DFT results

Compound; Space group; Functional; r2SCAN-calculated ε_inf
delta-Lu6UO12; -; r²SCAN; 4.32
K2PbIn2O6; Cmcm; r²SCAN; 3.59